- low-density amorphous structure of InGaZnO$_4$ at 4.75 grams per cubic centimetre, O atom (bonded to 2 Ga and 1 Zn; 2.82 Å from the defect) at an O vacancy holding one H (charge +1; as H on metal; the missing O was bonded to 2 Ga and 1 Zn; nearest metals Ga at 1.7 Å, Ga at 1.9 Å, Zn at 2.3 Å, Ga at 3.6 Å and In at 3.8 Å): LAK on r2SCAN geometries (remark: such values missed their lab check; a learned potential made the glass) ¹⁷O NMR quadrupolar coupling parameter C_Q 5.02 MHz